## Pd₉Fe₂Zr (P4/mmm, No. 123)
DFT-PBEsol results
mass density: 11.01 g cm⁻³
mean nearest-neighbor separation: 2.709 Å
lattice parameter along the a axis: 3.884 Å
cell length c: 11.61 Å
Fe-site bond length averaged over the 12 nearest neighbours: 2.723 Å

## Sn₃La₆N₂ (I4/mmm, No. 139)
MACE-MPA-0 (machine-learned potential) results
Hill-averaged shear modulus GH: 19.31 GPa
Hill Young's modulus EH: 50.62 GPa
elastic stiffness coefficient c11: 68.33 GPa
elastic stiffness coefficient c12: 48.65 GPa
elastic stiffness coefficient c13: 25.10 GPa
elastic stiffness coefficient c33: 70.21 GPa

## Pd₅YCaAsP (P4mm, No. 99)
MACE-MPA-0 (machine-learned potential) results
elastic stiffness coefficient c44: 31.31 GPa
Poisson's ratio νH in the Hill approximation: 0.371
longitudinal sound velocity vl (polycrystalline): 4.218 km/s
polycrystalline shear wave velocity: 1.913 km/s
θD from elastic constants: 247.0 K

## Ti3V2C3N2 (I4/mmm)
DFT-r2SCAN results
D(E) averaged from about 0.2 eV below to about 0.2 eV above EF: 0.431 states/eV per atom

## NiRu₇ (Fm-3m, No. 225)
DFT-PBEsol results
mass density: 12.18 g cm⁻³
mean nearest-neighbor separation: 2.643 Å
lattice parameter along the a axis: 7.476 Å
Ru-site bond length averaged over the 12 nearest neighbours: 2.643 Å

## TaScSr₂O₆ (P4/mmm, No. 123), using the Ba₂ScTaO₆ cell parameters
DFT-r2SCAN results
mean nearest-neighbor separation: 2.166 Å
Sr-site bond length averaged over the 12 nearest neighbours: 2.930 Å

## AlAg₃S₄ (Fmm2, No. 42)
DFT-r2SCAN results
mean atomic volume: 22.0 Å3/atom

## HfTi3O8 (Immm), +0.8% uniaxial strain along [100]
DFT-HSE06 results
electron effective mass: 1.01 m₀

## Ag₄CaBaGe₂S₈ (P222, No. 16)
DFT-PBEsol results
remark: doubtful: the gap is so narrow that the bands may be inverted
electron effective mass: 0.25 m₀

## SnLa₂BaO₆ (R-3, No. 148)
MACE-MPA-0 (machine-learned potential) results
mean atomic volume: 17.6 Å3/atom

## MoNb₆TaC₄ (P3m1, No. 156)
DFT-r2SCAN results
mean atomic volume: 13.9 Å3/atom

## beta-zirconium monosilicide, -3% uniaxial strain parallel to [001]
r2SCAN+D3(BJ) results
theoretical energy gap: 0.00 eV
measured: unstrained ZrSi (phase not stated): band gap 0 eV (metallic, no gap)

## InBiS₃ (R3m, No. 160)
SCAN+rVV10 results
mean atomic volume: 24.0 Å3/atom

## CuCoIr₄Ru₂ (C222, No. 21)
DFT-r2SCAN results
D(E) averaged from about 0.2 eV below to about 0.2 eV above EF: 1.020 states/eV per atom
spin polarisation in the vicinity of the Fermi level: -3.14 %
maximum spin magnetic moment on a single atom: 1.841 μB

## SnPb₃MgSe₅ (R3m, No. 160)
MACE-MPA-0 (machine-learned potential) results
K0: 47 GPa

## Bi₂CoLa₄ (Cmmm, No. 65)
DFT-PBEsol results
polycrystalline shear wave velocity: 1.651 km/s
θD from elastic constants: 178.1 K

## C2As2F12N2Te4 (P21/c), at 1 GPa
HISS results
remark: doubtful
directionally averaged hole effective mass (harmonic mean): 3.631 m₀

## Sn₃SeTe₂ (P-3m1, No. 164), using the Ge₃SeTe₂ cell parameters
DFT-r2SCAN results
Hill-averaged shear modulus GH: 32.48 GPa
Hill Young's modulus EH: 85.76 GPa
Poisson's ratio νH in the Hill approximation: 0.320
longitudinal sound velocity vl (polycrystalline): 4.126 km/s
polycrystalline shear wave velocity: 2.123 km/s
θD from elastic constants: 237.4 K

## Al₄YLaCa₂Si₄ (C2/m, No. 12)
DFT-r2SCAN results
lattice parameter along the a axis: 18.90 Å
lattice constant b: 4.177 Å
cell length c: 7.251 Å
mass density: 3.318 g cm⁻³
mean nearest-neighbor separation: 2.673 Å
lattice angle β of the conventional cell: 112.6 deg

## TlAuPdZr (F-43m, No. 216)
DFT-PBEsol results
D(E) averaged from about 0.2 eV below to about 0.2 eV above EF: 0.416 states/eV per atom
average electron speed at the Fermi level: 6.106 10⁵ m/s
Hill-averaged shear modulus GH: 19.16 GPa
Hill Young's modulus EH: 55.06 GPa
elastic stiffness coefficient c11: 146.5 GPa
elastic stiffness coefficient c12: 145.2 GPa

## PdFeB₂ (Imma, No. 74), using the FeNiB₂ cell parameters
DFT-PBEsol results
net magnetization: 0.16 μB/atom

## SnCdCu₂S₂Se₂ (Amm2, No. 38)
DFT-PBEsol results
energy relative to the Fmm2 ordering: -0.942 meV per atom

## AlScZn₄O₇ (P6₃/mmc, No. 194)
rSCAN results
remark: doubtful: it includes the strain energy of another functional's geometry
E_form: -2.38 eV atom⁻¹

## C₆FI₂N₃O₆ (C2, No. 5)
r2SCAN+D3(BJ) results
mean atomic volume: 16.2 Å3/atom